{"formula": "GaN(10-10) with a TaB₂ overlayer", "xc": "r²SCAN", "interfacial energy γ [J/m^2]": 1.52}
{"formula": "Si(110) with an YRh₂ overlayer", "xc": "r²SCAN with HSE06 band edges", "remark": "this method failed its lab check", "n-type barrier height [eV]": 0.67, "p-type barrier height [eV]": 0.45}
{"formula": "NbTe₄(100) (P4/mcc)/Zr(10-10) (P6₃/mmc) junction", "xc": "r²SCAN+rVV10", "interfacial work of separation [J/m^2]": 2.49, "d_min (film–substrate) [Å]": 2.76, "contact potential Vc [eV]": 1.01}
{"formula": "Al₂O₃ with a V overlayer", "xc": "r²SCAN", "remark": "a learned potential made the glass", "work function of the separated electrode [eV]": 3.833, "unrelaxed W_sep [J/m^2]": 3.112}
{"formula": "SiO₂(101) (I-42d) covered by Zr₂InN(0001) (P6₃/mmc)", "xc": "r²SCAN+rVV10 with HSE06 band edges", "remark": "this method failed a lab check: a barrier's change between two metals on one substrate", "n-type barrier height [eV]": 2.71, "p-type barrier height [eV]": 5.12}
{"formula": "InN(0001)A (P6₃mc)/Bi₂Se₃(0001) (R-3m) heterostructure", "xc": "r²SCAN+rVV10 with HSE06 band edges", "valence band offset Ev(film) − Ev(substrate) [eV]": -0.68}
{"formula": "KNbO₃(010) (Amm2)/InGaSb₂(100) (P-4m2) [zincblende (110)] heterostructure", "xc": "r²SCAN+rVV10 with HSE06 band edges", "valence band offset Ev(film) − Ev(substrate) [eV]": -2.84, "conduction band offset Ec(film) − Ec(substrate) [eV]": 0.34}
{"formula": "Ir(111) on IrO2(100) (rutile structure)", "xc": "r²SCAN+rVV10", "interfacial work of separation [J/m^2]": 2.83, "adhesion work (no more than twice the surface energy of the metal) [J/m^2]": 2.83, "contact angle [°]": 91, "interfacial distance [Å]": 1.89}